Simulation summary

Calculations on Al-site Ir at the coincidence interface of IrAl(110) on O-terminated α-quartz SiO2(0001) (substituting for Al 1.0 Å from the interface plane, one antisite atom per 1.27 nm², matched at 10:6 surface cells, rotated by 0°, SiO2 strained by 1.4% and -0.6%) with r2SCAN meta-GGA (remark: not checked against measurements; an idealized interface, with no sites tried inside the SiO2; the partner has distorted; the host has moments that may be an artifact) yield a ΔE_seg from a substitutional site in bulk IrAl (negative = attractive) of -0.18 eV. Calculations on Mo substituting for Ir at the Σ3 (111)[1-10] symmetric tilt grain boundary in IrAl with the CsCl structure (one solute atom per 0.62 nm²) with RPBE (remark: not checked against measurements) yield a solute segregation energy to the energetically preferred site from a substitutional site in bulk IrAl (negative if bound) of 0.89 eV.